DFT results

crystal, space group, case, theory, remark, surface formation energy [J m-2]
WSTe, "F-43m, no. 216", "(001) facet, d_slab = 5.1 Å", HSE06, doubtful: it includes the strain energy of another functional's geometry, 0.41
HfZr4C4, "I4/m, no. 87", "(101) facet, d_slab = 11.8 Å", r2SCAN+SOC, doubtful: it includes the strain energy of another functional's geometry, 2.44
HfZrCuSi4, "Cmcm, no. 63", "(001) facet, d_slab = 3.7 Å", MACE-MPA-0 (machine-learned potential), -, 1.48
Y4Rh2Au, "R-3m, no. 166", "(10-11) facet, d_slab = 12.4 Å", PET-MAD-S 1.6 (machine-learned potential), -, 1.21
Ta5Mo, "P4/mmm, no. 123", "(110) facet, d_slab = 6.9 Å", r²SCAN, -, 2.70
Ti2NbMo3, "Amm2, no. 38", "(010) facet, d_slab = 6.5 Å", PET-OMat-S (machine-learned potential), -, 2.26
Zr5Ti4Ir4, "I4/m, no. 87", "(101) facet, d_slab = 11.9 Å", PET-OMat-S (machine-learned potential), -, 1.72
ordered Cs0.2Rb0.8Br, "I4/mmm, no. 139", "(110) facet, d_slab = 3.5 Å", PBEsol, -, 0.11
Sc3NiZn2, "Cmmm, no. 65", "(010) facet, d_slab = 13.7 Å", HISS, doubtful: it includes the strain energy of another functional's geometry, 1.48
AuHf, "P4/nmm, no. 129", "(001) facet, d_slab = 18.8 Å", PET-MAD-S 1.6 (machine-learned potential), -, 2.71
avogadrite (potassium fluoroborate), -, "(100) facet, d_slab = 4.3 Å", HSE06, -, 0.13
Rh2Co, "P-3m1, no. 164", "(10-10) facet, d_slab = 9.1 Å", r²SCAN, -, 2.41